Calculated properties

β-Si3N4(0001) with 6.0 NH2 and 6.0 NH per nm², band of the antisymmetric C-H stretch of CH2 bonded to two C (mixed with the antisymmetric C-H stretch of CH3 bonded to C; one mode per cell) at the reacting site after the step N-H* + Si(nPr)(OMe)3 → N-Si(nPr)(OMe)2* + MeOH, 1.5 nm² cell by DFT-PBEsol (remark: such values missed their lab check in r2SCAN+rVV10; the product may have lower forms) => harmonic wavenumber 2981 cm-1